{"formula": "tetragonal Ba₂InGa₃Ge₄", "sg": "P-4m2", "xc": "DFT-r2SCAN", "elastic stiffness constant C11 [GPa]": 71.5, "elastic stiffness constant C12 [GPa]": 65.2, "elastic stiffness constant C13 [GPa]": 26.4, "elastic stiffness constant C33 [GPa]": 94.2, "elastic stiffness constant C44 [GPa]": 32.0, "elastic stiffness constant C66 [GPa]": 17.9}
{"formula": "tetragonal FeIn₂Se₄", "sg": "I-4", "xc": "r2SCAN+rVV10 shifted to the HSE06 gap", "computed onset–gap separation (E_onset − E_gap) [eV]": 0.06, "threshold energy for direct absorption of 10 per micrometer [eV]": 3.14, "linear absorption coefficient (direct transitions, 589 nm) [per μm]": 0.00, "ideal solar cell efficiency for a 0.5 μm thick absorber with direct absorption only [%]": 18.3}
{"formula": "EuBi2", "sg": "Cmcm", "case": "151Eu Mössbauer spectrum", "xc": "r2SCAN+rVV10", "isomeric shift of Eu referred to EuF₃ [mm/s]": -10.2, "Eu quadrupole coupling constant [mm/s]": 1.15, "Vzz at the Eu nucleus [×10²¹ V/m²]": 0.92, "electric field gradient asymmetry η at the europium nucleus": 0.85}
{"formula": "monoclinic PtCuGa", "sg": "C2/m", "xc": "DFT-r2SCAN", "(ρλ)_max (worst transport axis) [×10⁻¹⁶ Ω m²]": 13.4}